Computed values

When trigonal WVS2Se2 [P3m1] (+2.4% biaxial strain in the (0001) plane, other dimensions held) is calculated with DFT (LDA), the density of states N(E) averaged over approximately EF ± 0.2 eV is 0.441 states/eV per atom, the spin polarization ratio near the Fermi energy is -31.58 % and the largest local magnetic moment (spin contribution) is 0.508 Bohr magnetons.
When orthorhombic ZrVMn [Imma] (+1.5% uniaxial strain along [010]) is calculated with rSCAN, the density of states N(E) averaged over approximately EF ± 0.2 eV is 0.715 states/eV per atom.
When hexagonal GdZnPb [P63/mmc] is calculated with DFT-PBE (remark: doubtful), the density of states N(E) averaged over approximately EF ± 0.2 eV is 0.849 states/eV per atom and the spin polarization ratio near the Fermi energy is -45.48 %.
We ran DFT-PBE on tetragonal Pt6GaAl [P4/mmm] (at 1.5 GPa) and found that its density of states N(E) averaged over approximately EF ± 0.2 eV is 0.662 states/eV per atom.
When orthorhombic Hf3ZrC3N [Pmmm] is calculated with revPBE, the density of states N(E) averaged over approximately EF ± 0.2 eV is 0.178 states/eV per atom.
When hexagonal Ni2In is calculated with LDA (VWN) (remark: doubtful: the average over energy may be far from the value at the Fermi level itself, and can even change the other way), the density of states N(E) averaged over approximately EF ± 0.2 eV is 0.656 states/eV per atom.
We ran DFT (LDA) on rhombohedral AuInSTe [R3m] and found that its density of states N(E) averaged over approximately EF ± 0.2 eV is 0.077 states/eV per atom.
We ran DFT (LDA) on rhombohedral W3Mo4 [R3m] and found that its density of states N(E) averaged over approximately EF ± 0.2 eV is 0.793 states/eV per atom.
We ran DFT-PBEsol on tetragonal NbMoRu2 [P4/mmm] and found that its density of states N(E) averaged over approximately EF ± 0.2 eV is 1.091 states/eV per atom.
When delta-tungsten mononitride [P-6m2] (at 4 GPa) is calculated with DFT-PBE, the density of states N(E) averaged over approximately EF ± 0.2 eV is 0.507 states/eV per atom and the average Fermi velocity is 7.158 10⁵ m/s.
When Ir3Pb [Pm-3m] is calculated with DFT (r2SCAN), the density of states N(E) averaged over approximately EF ± 0.2 eV is 1.289 states/eV per atom.
When orthorhombic FeCoB2 [Pmn21] is calculated with DFT-PBE, the density of states N(E) averaged over approximately EF ± 0.2 eV is 0.556 states/eV per atom, the spin polarization ratio near the Fermi energy is -66.60 % and the largest local magnetic moment (spin contribution) is 1.601 Bohr magnetons.
We ran DFT-PBEsol on tetragonal PbAlAsSe [P4/mmm] (on the lattice of SnAlAsSe) and found that its density of states N(E) averaged over approximately EF ± 0.2 eV is 0.221 states/eV per atom and its average Fermi velocity is 10.09 10⁵ m/s.
We ran DFT (LDA) on hexagonal WMoSb2I2 [P-6m2] and found that its density of states N(E) averaged over approximately EF ± 0.2 eV is 0.920 states/eV per atom.
We ran DFT-PBEsol on CuZr [Cm] (+2.4% uniaxial strain along [100], other dimensions held) and found that its density of states N(E) averaged over approximately EF ± 0.2 eV is 1.031 states/eV per atom, its strain-induced change in total energy is 4.688 meV/atom and its uniaxial stress (tension positive) is 3.533 GPa.
We ran PBE+D3 on orthorhombic InAu2Sb3 [Imm2] and found that its density of states N(E) averaged over approximately EF ± 0.2 eV is 0.437 states/eV per atom.
We ran DFT-PBEsol on rhombohedral TiCr3O6 [R3] (+1% uniaxial strain along [1-100]) and found that its density of states N(E) averaged over approximately EF ± 0.2 eV is 0.374 states/eV per atom, its spin polarization ratio near the Fermi energy is -99.73 %, its largest local magnetic moment (spin contribution) is 2.171 Bohr magnetons, its strain-induced change in total energy is 0.458 meV/atom and its uniaxial stress (tension positive) is 1.747 GPa.
When monoclinic ZrSnSe4 [P2/m] (+1.5% biaxial strain in the (100) plane) is calculated with DFT (r2SCAN) (remark: doubtful: the k-mesh, or the interpolation on it, may be too coarse), the density of states N(E) averaged over approximately EF ± 0.2 eV is 0.165 states/eV per atom.
We ran DFT (LDA) on trigonal TaZrP2 [P3m1] (at 6 GPa) and found that its density of states N(E) averaged over approximately EF ± 0.2 eV is 0.853 states/eV per atom and its average Fermi velocity is 2.534 10⁵ m/s.
When tetragonal Pb4C3Ge [P-4m2] is calculated with DFT-PBE, the density of states N(E) averaged over approximately EF ± 0.2 eV is 0.182 states/eV per atom.
We ran DFT-PBEsol on Cd3SeTe2 [P-3m1] (at 4.5 GPa) and found that its density of states N(E) averaged over approximately EF ± 0.2 eV is 0.333 states/eV per atom.
We ran DFT-PBEsol on orthorhombic Fe3Ni2 [Fmmm] (+1% biaxial strain in the (001) plane) and found that its density of states N(E) averaged over approximately EF ± 0.2 eV is 1.048 states/eV per atom, its largest local magnetic moment (spin contribution) is 2.439 Bohr magnetons, its strain-induced change in total energy is 1.948 meV/atom and its mean in-plane stress (negative in compression) is 2.940 GPa. When unstrained Fe0.6Ni0.4 (alloy, Fm-3m) is measured, the ordered moment is 2.44 μB (polycrystal, for Fe, 298 K, disordered, neutron scattering).
We ran DFT (LDA) on orthorhombic Li4BaMgSi2 [Pmm2] (-3.6% biaxial strain in the (100) plane, other dimensions held) (remark: doubtful: the average over energy may be far from the value at the Fermi level itself, and can even change the other way) and found that its density of states N(E) averaged over approximately EF ± 0.2 eV is 0.178 states/eV per atom.
We ran PW91 on tetragonal Co3Pt2Ni3 [P-4m2] (+2% biaxial strain in the (001) plane) and found that its density of states N(E) averaged over approximately EF ± 0.2 eV is 1.184 states/eV per atom, its spin polarization ratio near the Fermi energy is -68.79 % and its largest local magnetic moment (spin contribution) is 1.828 Bohr magnetons.